compound  case  theory  remark  initial-state In 1s core-level binding energy shift relative to the In average in the defect-free film [eV]  In 1s binding energy shift without final-state effects, relative to the same atom in the absence of the defect [eV]
amorphous In-Ga-Zn oxide (In:Ga:Zn = 2:3:1)  In atom (bonded to 6 O and 1 H; to 6 O without the defect; 2.32 Å from the defect) at interstitial H (charge -1; as H on metal; nearest metals Zn at 1.7 Å, Ga at 2.0 Å, In at 2.2 Å, In at 2.3 Å and Zn at 2.9 Å)  DFT-r2SCAN  not checked against measurements; a learned potential made the glass; usually not the lowest form at this charge; without the cell's charged background, about 0.2 eV higher per unit of positive charge; with the core hole its sign may differ  -0.40  0.13